First-principles data

| Formula | Method | Remark | Result |
|---|---|---|---|
| P41212 TeO2(101) on P42/mnm MgSb2O6(001), fit 3 | r²SCAN+rVV10 | - | work of separation 1.23 J/m²; shortest distance across 2.04 Å; interface dipole -1.08 eV |
| P42/mnm TaO2(100) on F-43m BAs(110) | r²SCAN+rVV10 | this method failed a lab check: work of separation | work of separation 1.35 J/m² |
| hexagonal TaS₂(0001) on top of full-Heusler Co₂FeAl(111), coincidence cell 2 | r²SCAN+rVV10 | - | work of separation 2.23 J/m²; shortest distance across 2.17 Å; contact potential 2.17 eV |
| orthorhombic ZnGeN₂(010) on top of orthorhombic InPO₄(011) | r²SCAN+rVV10 | - | work of separation 1.20 J/m²; shortest distance across 1.88 Å; interface dipole -0.453 eV |
| C11b TaNi₂(001) on top of B1 MgO(100) | r²SCAN+rVV10 | this method failed a lab check: work of separation | work of separation 0.909 J/m² |
| hexagonal Mg(0001) on top of tetragonal FePt(001), coincidence cell 4 | r²SCAN+rVV10 | - | work of separation 3.62 J/m²; shortest distance across 2.59 Å; contact potential -1.35 eV |
| cubic PbS(110) on top of rhombohedral GeTe(112̄0) | r²SCAN+rVV10 | - | work of separation 0.918 J/m²; shortest distance across 2.47 Å; interface dipole -0.746 eV |
| P42/mnm MgF2(100) on Pnma BeAl2O4(010), fit 2 | r²SCAN+rVV10 | - | work of separation 1.27 J/m²; shortest distance across 1.72 Å; interface dipole 0.273 eV |